At the r2SCAN+SOC level, Au₂CuIn₂Sb (#160) (remark: doubtful: it includes the strain energy of another functional's geometry) shows a heat of formation of -0.1 eV atom⁻¹.